Calculated properties

DFT (PBE) predicts that AgMo4 (010) (No. 69) (8.8 Å film) has a mean distance to the nearest neighbour of 2.632 Å, a distance between the film's outermost nuclei of 7.085 Å and a shortest distance between two atoms of 2.493 Å.

DFT (PBEsol) gives Cd2ZnSeTe2 (Imm2) a calculated smallest direct gap of 0.568 eV.

DFT (PBEsol) gives ordered PbS0.4Se0.6 (100) (No. 139) (6.4 Å film) a work function of 4.38 eV.

DFT (PBEsol) gives a magnesium dopant on an indium site (Mg_In) (next to 1 P and 3 Sb) in ordered InP0.5Sb0.5 (No. 160) (1 in 14) a lattice constant a of 4.334 Å, a lattice constant c of 21.81 Å, a mean distance from the doped site to its 4 nearest neighbours of 2.668 Å and a change in volume per atom of -0.980 %.